Calculated properties

According to HSE06 (relaxed in HSE06), the F_O defect in a-In-Zn-O (In/Zn = 5/1) (at an O site originally bonded to In at 2.08 Å, In at 2.17 Å, In at 2.28 Å, In at 2.29 Å, Fermi level at the conduction band minimum, against ½F2 and ½O2) (remark: a learned potential made the glass; not checked against measurements; one site in one model) has an E^f (q = +1) of -1.48 eV.

According to optB88-vdW//rev-vdW-DF2, Co(tmeda) adsorbed on Si-terminated CoSi2(111) (tmeda: tetramethylethylenediamine) (remark: the same calculation in rev-vdW-DF2 missed its lab check) has an energy of formation from Co(s), CH4(g), NH3(g) and H2(g) of 3.65 eV.

According to r2SCAN+rVV10//rev-vdW-DF2, an adsorbed Ir atom on O-covered Ir(111) (O coverage 7.8 nm⁻²) (1.03 nm² cell) (remark: the same calculation in rev-vdW-DF2 missed its lab check on clean surfaces) has a formation energy with solid elemental Ir as reference of 1.51 eV and a weakening of adsorption relative to the clean surface (positive if weaker) of -0.43 eV.

According to DFT-HSE06, V_O defect in amorphous Ga-Zn oxide, Ga/Zn = 2/1 (mean over sites, Fermi level at the conduction band minimum, against ½O2) (remark: a learned potential made the glass; not checked against measurements) has an E^f (q = +2) of 4.80 eV and an E^f (q = 0) of 3.83 eV.